Calculations on rutile GeO<sub>2</sub> (P42/mnm) doped with Nb on 4.17% of the Ge sites (1.5×10²¹ cm⁻³) (periodic array of neutral dopants, at the undoped r2SCAN lattice, no spin-orbit coupling) with LAK on r2SCAN geometries (remark: not checked against measurements) yield a share of the conduction band edge on Nb of 0.4 % and a spin splitting of the conduction band edge (minority minus majority) of 0.007 eV.